Simulation summary

As1 B2 Co4 P1 W4 [Pm, monoclinic] by PBEsol → P–neighbour distance averaged over the 9 closest atoms 2.393 Å, As–neighbour distance averaged over the 9 closest atoms 2.458 Å